DFT results

compound, system, functional, remark, ground-state charge state in the p-type limit (EF at the Si VBM) [e], equilibrium charge state at EF = EC in Si [e]
O-vacancy defect near the interface between HfO2 and Si(001), "located 6.5 Å into the amorphous HfO2 film from interface 1, the upper (001) silicon surface", DFT-r2SCAN, one site in one model; shallow levels aren't counted; a lower structure may be missing, 2, 1
H_i in the interfacial region of SiO2 on Si(110), "1.3 Å from interface 1 in a-SiO2, bonded to 2 Si for q = +1 and to 1 Si for q = -1", TASK, one site in one model; shallow levels aren't counted; its rebonding leaves an atom further out short of a bond; its depth differs with its charge, 1, -1
H_i in the interfacial region of HfSiO4 on Si(001), "3.7 Å from interface 1 into the Si, upper Si(001)–HfSiO4 interface, q = +1: bonded to 2 Si, q = -1: bonded to 1 Si", DFT-r2SCAN, one site in one model; shallow levels aren't counted; its depth differs with its charge, 1, -1
an O vacancy near the interface of Al2O3 on Si(001), "2.3 Å into the amorphous Al2O3 from interface 2, the lower (001) face of Si against Al2O3, at a site bonded to 3 Al", DFT-HSE06, one site in one model; shallow levels aren't counted; includes a wider rearrangement of the stack; a lower structure may be missing, 2, 1